Calculated properties

a-La₂O₃, reaction La-O + H2O → La-OH + H-O of one molecule with one La-O bond, at one 2.35 Å bond picked as typical, with the attacked La bonded to 6 O, and the leaving O to 4 La at angles of 92°, 100° and 159° to the bond, in the product
functional: r2SCAN+rVV10
remark: a learned potential made the glass; other bonds change too; the molecule splits at another bond first; the attacked bond doesn't fully break
net Bader charge of the lanthanum atom under attack: 2.10 e
atoms-in-molecules (AIM) net charge of the leaving oxygen: -1.36 e
Bader charge on the O atom of the molecule: -1.38 e
Bader charge on the transferred H atom: 0.57 e